Computed values

crystal, space group, case, functional, calculated band gap Eg [eV]
Ca₄AgSnN₂, "Amm2, #38", "under uniaxial strain of +2.4% in the [001] direction, other dimensions fixed", PBEsol, 0.00